[r2SCAN+rVV10] MnSb2Se5 (P63/mmc): formation energy from the elements = -0.34 eV/atom
[r2SCAN+rVV10] monoclinic Bi1 Rh3 S6 (P2₁, no. 4): magnetization M = 0.00 μB per atom